Simulation summary

crystal  symmetry  system  theory  result  expt.
Sc3TlB  Pm-3m  -  DFT-PBEsol  crystal density 5.85 g/cc; energy relative to competing phases 99 meV per atom; DOS(EF) 0.93 per eV per atom  -
SnCd2Gd  I4/mmm, No. 139  -  DFT-r2SCAN  crystal density 8.27 g/cc; energy relative to competing phases 262 meV per atom; atomization energy per atom 2.54 eV per atom; DOS(EF) 0.70 per eV per atom  -
ordered Mg0.5Zn0.5Se  Pmn2_1, No. 31  -  DFT-r2SCAN  crystal density 4.20 g/cc; energy relative to competing phases 14 meV per atom; atomization energy per atom 3.21 eV per atom  -
ordered Mg0.2Hg0.8Te  I-4m2, No. 119  -  r²SCAN+rVV10  crystal density 7.06 g/cc; energy relative to competing phases 7 meV per atom; atomization energy per atom 2.06 eV per atom  -
ScIrAs  P-62m  -  DFT-r2SCAN  crystal density 10.53 g/cc; energy relative to competing phases 25 meV per atom; atomization energy per atom 5.74 eV per atom; DOS(EF) 0.53 per eV per atom  -
Mn4ThYGe4  P4/mmm, No. 123  -  DFT-r2SCAN  crystal density 7.47 g/cc; energy relative to competing phases 0 meV per atom; atomization energy per atom 4.44 eV per atom; DOS(EF) 0.40 per eV per atom  -
ZrSrGeO5  C2/c, No. 15  -  r²SCAN+rVV10  crystal density 4.93 g/cc; energy relative to competing phases -2 meV per atom; atomization energy per atom 6.31 eV per atom  -
Cu2BeSnTe4  I-42m  -  DFT-r2SCAN  crystal density 5.88 g/cc; atomization energy per atom 3.22 eV per atom; DOS(EF) 0.058 per eV per atom  -
CdSiN2  Pna2_1, No. 33  -  r²SCAN+rVV10  crystal density 5.95 g/cc; energy relative to competing phases -3 meV per atom; atomization energy per atom 4.72 eV per atom  -
karrooite (Ti2MgO5)  Cmcm, No. 63  -  r²SCAN+rVV10  crystal density 3.68 g/cc; energy relative to competing phases 8 meV per atom; atomization energy per atom 6.55 eV per atom  density 3.58 g/cm³
Bi2SrO6  P-31m, No. 162  -  r²SCAN+rVV10  crystal density 7.01 g/cc; energy relative to competing phases 34 meV per atom; atomization energy per atom 4.19 eV per atom  -
Si2Se  Cmcm  -  r²SCAN+D4  crystal density 3.26 g/cc; energy relative to competing phases 53 meV per atom  -
Ti15MnS32  R-3m, No. 166  -  r²SCANh  crystal density 3.18 g/cc; energy relative to competing phases 31 meV per atom  -
Mn3Tl2F8  Cmmm, No. 65  -  r²SCAN+U  crystal density 6.19 g/cc; energy relative to competing phases 21 meV per atom  -
AgNa2P  P6_3/mmc, No. 194  -  DFT-r2SCAN  crystal density 3.80 g/cc; energy relative to competing phases 69 meV per atom; atomization energy per atom 2.47 eV per atom  -
HoBa2AsO6  Fm-3m, No. 225  -  DFT-r2SCAN  crystal density 7.42 g/cc; energy relative to competing phases 51 meV per atom  -
CdGa2SnAs4  I-42m  -  r²SCAN+rVV10  crystal density 5.54 g/cc; energy relative to competing phases 24 meV per atom; atomization energy per atom 3.17 eV per atom  -
Al8IrHf2  P4/mmm, No. 123  -  DFT-r2SCAN  crystal density 6.87 g/cc; energy relative to competing phases 30 meV per atom; atomization energy per atom 4.96 eV per atom; DOS(EF) 0.33 per eV per atom  -
Zn4Rh2Pr  I4/mmm, No. 139  -  DFT-r2SCAN  crystal density 8.96 g/cc; energy relative to competing phases 83 meV per atom; DOS(EF) 0.44 per eV per atom  -
AgSb7Te16F48  P1, No. 1  -  r²SCAN+rVV10  crystal density 5.06 g/cc; energy relative to competing phases 108 meV per atom; atomization energy per atom 3.40 eV per atom  -
Al4Ag4Sc3  Immm, No. 71  -  DFT-r2SCAN  crystal density 5.38 g/cc; energy relative to competing phases 108 meV per atom; atomization energy per atom 3.72 eV per atom; DOS(EF) 0.68 per eV per atom  -
CuMo53  Pm-3m, No. 221  spin-restricted  DFT-r2SCAN  crystal density 10.17 g/cc; atomization energy per atom 5.58 eV per atom; DOS(EF) 0.57 per eV per atom  -
Sc16ZrGe15O56  R-3m  -  DFT-r2SCAN  crystal density 5.17 g/cc; energy relative to competing phases 24 meV per atom; atomization energy per atom 6.08 eV per atom  -
HfAg2Te3  C2/m, No. 12  -  r²SCAN+rVV10  crystal density 7.82 g/cc; energy relative to competing phases 23 meV per atom; atomization energy per atom 3.93 eV per atom  -